Computed values

compound, case, method, spin population summed over all Hf atoms [electrons], spin population summed over all N atoms [electrons], spin population summed over all O atoms [electrons]
monoclinic HfO2, "N interstitial defect (N(i)), spin-1/2 center with charge +2 and roughly C1 symmetry", PBEsol on HSE06 geometries, 0.03, 0.61, 0.36